First-principles data

amorphous 1:1:2 indium-gallium-zinc oxide, O atom (bonded to 1 In, 1 Ga and 2 Zn; 2.86 Å from the defect) at an O vacancy (charge 0; the missing O was bonded to 2 In and 2 Zn; nearest metals Zn at 1.7 Å, In at 2.0 Å, In at 2.1 Å, Zn at 2.4 Å and In at 3.2 Å) | r²SCAN (remark: such values missed their lab check; a learned potential made the glass) | ¹⁷O quadrupole coupling C_Q (eQV_zz/h) -3.10 MHz | EFG tensor asymmetry 0.29
amorphous InGaZnO4 generated with a cooling rate of 3 K/ps, O atom (bonded to 1 In, 1 Ga and 2 Zn at 1.85 to 2.42 Å), no defects, quench #3 | LAK on r2SCAN geometries (remark: such values missed their lab check; a learned potential made the glass; the sign means little, as η is near 1) | ¹⁷O quadrupole coupling C_Q (eQV_zz/h) -2.33 MHz
a-InZnO (In:Zn = 1:3), O atom (bonded to 2 In and 2 Zn at 1.92 to 2.43 Å), no defects, quench #3 | r2SCAN with semicore states (remark: such values missed their lab check; a learned potential made the glass) | ¹⁷O quadrupole coupling C_Q (eQV_zz/h) -2.43 MHz
amorphous 2:1:2 indium-gallium-zinc oxide, O atom (bonded to 3 In and 1 Zn; 3.77 Å from the defect) at interstitial H (charge -1; as a hydroxyl; nearest metals In at 2.6 Å, In at 2.6 Å, Zn at 2.7 Å, Zn at 2.8 Å and Zn at 3.0 Å) | HSE06 on r2SCAN geometries (remark: such values missed their lab check; a learned potential made the glass; it may ionize in a larger cell; metals trap two of the electrons, and in HSE06 such forms are almost never as stable as charge +1; includes a lasting rearrangement of the glass) | ¹⁷O quadrupole coupling C_Q (eQV_zz/h) -2.12 MHz